- bare TiN(100) versus amorphous SiO2 with 4.1 OH per nm², initial uptake of MoOCl4 after the inhibitor butanethiol (100 Pa; a full layer wherever it stays), precursor at 10 Pa: transition-state theory on optB88-vdW//r²SCAN+rVV10 (no better than guessing on published processes) (remark: r2SCAN+rVV10 missed its lab check on sticking probabilities; first steps on ideal surfaces, not a film's selectivity; one patch of a glass that a learned potential made; the limits are for a further step that takes 1 s or no time; the slab has a lower form; this approach missed its lab check on selectivity; uptake on TiN(100) is rough) lower limit of log10(uptake rate on TiN(100) / uptake rate on SiO₂) at 250 °C -20.0, lower limit of log10(uptake rate on TiN(100) / uptake rate on SiO₂) at 400 °C -18.4, lower limit of log10(uptake rate on TiN(100) / uptake rate on SiO₂) at 550 °C -17.5, upper bound of the log10 uptake-rate ratio of TiN(100) to SiO₂ at 250 °C -14.4, upper bound of the log10 uptake-rate ratio of TiN(100) to SiO₂ at 400 °C -11.5, upper bound of the log10 uptake-rate ratio of TiN(100) to SiO₂ at 550 °C -9.5